Crystal, Symmetry, Case, Method, Remark, Result
Sr2OsH6, Fm-3m, "Na_Sr center, 1 out of 8", DFT (PBEsol), -, net spin moment of the cell 1 μB; largest spin moment on one atom 0.115 μB
CoAl7, P2/m, -, WC, -, density of states within about 0.4 eV of the Fermi level 0.465 states/eV per atom
NaCdSbS3, C2/c, -, hybrid DFT (HSE06), -, formation energy -0.7 eV/atom
SrNiGe3, I4mm, -, r2SCAN+rVV10, -, formation energy -0.5 eV/atom
Co2Cu5 (100), Immm, thickness t = 6.1 Å, DFT (PBEsol), doubtful, density of states within about 0.2 eV of the Fermi level 0.968 states/eV per atom; spin polarisation near the Fermi level -72.09 %
Pd2InSb (010), P2_1/c, thickness t = 9.4 Å, hybrid DFT (HSE06), doubtful: it includes the strain energy of another functional's geometry, surface energy 0.9 J/m2
In3GaAs2SbP, C2, -, DFT (PBEsol), -, calculated band gap 0.0 eV
Rb2ReI6 (111), Fm-3m, thickness t = 19.4 Å, hybrid DFT (HSE06), not the ground state, calculated band gap 2.1 eV
GaAl3P2Sb2 (010), Cm, thickness t = 10.3 Å, DFT (PBEsol), -, ionization energy 5.2 eV
In2CdGa5Se6S2, Cm, middle pair, rVV10, -, interaction energy of the pair (negative for attraction) 0.178 eV
Ce4N2Se3, C2/c, "(110) surface, 7.8 Å film", DFT (PBEsol), -, surface energy 0.9 J/m2
Sc3Al2N5, R-3m, -, DFT (PBEsol), -, calculated widest gap near the Fermi level 0.364 eV; calculated gap between filled and empty levels 0.364 eV
TaV2N, C2/m, "(010) surface, 8.7 Å film", rev-vdW-DF2, -, density of states within about 0.2 eV of the Fermi level 0.840 states/eV per atom
layered hexagonal MgMoN2, -, "Na_Mo center, 1 out of 8", MACE-MPA-0 (machine-learned potential), -, substitution energy 3.6 eV
In6AlP3As4, Cm, "V_P (q = 0) center (site 2 of 3), 42-atom supercell, referenced to the pure elements", DFT (r2SCAN), -, formation energy 0.3 eV
La2Ni2Ga (100), Cmmm, thickness t = 7.9 Å, rMS-RPBEl, doubtful: it includes the strain energy of another functional's geometry, surface energy 1.1 J/m2
Au4InSn2 (010), Pbam, thickness t = 15.6 Å, MS-PBEl, doubtful: it includes the strain energy of another functional's geometry, surface energy 0.6 J/m2
Hf8C4N3, C2/m, "neutral N-on-C antisite (site 2 of 3), 30-atom cell, from the pure elements", r2SCAN+D3(BJ), -, formation energy -1.7 eV
InGaO2, R-3m, "(11-20) surface, 7.5 Å film", hybrid DFT (HSE06), -, calculated band gap 0.0 eV
V5Si, Cmmm, -, DFT (PBEsol), -, density of states within about 0.4 eV of the Fermi level 1.048 states/eV per atom
Ti2V3Cu, R-3m, -, DFT (r2SCAN), -, density of states within about 0.4 eV of the Fermi level 1.114 states/eV per atom
RhCo3 (110), P4/mmm, thickness t = 5.4 Å, DFT (PBEsol), -, density of states within about 0.2 eV of the Fermi level 1.581 states/eV per atom; spin polarisation near the Fermi level -57.07 %; largest spin moment on one atom 1.907 μB
Si2CGe, Pmc2_1, "V_C (q = 0) center (site 2 of 2), 32-atom supercell, referenced to the pure elements", DFT (r2SCAN), -, formation energy 1.0 eV
Ca8PtIn2, P-1, "Sn_In center, 1 out of 6", PET-OMat-S (machine-learned potential), -, substitution energy -0.7 eV